Simulation summary

Rb$_{6}$Au$_{2}$IBr$_{3}$ in C2
functional: r²SCAN
formation energy from the elements: -1.43 eV atom⁻¹

Au2Ag2SnSb in I4mm
functional: GGA-PBEsol
formation energy from the elements: -0.08 eV atom⁻¹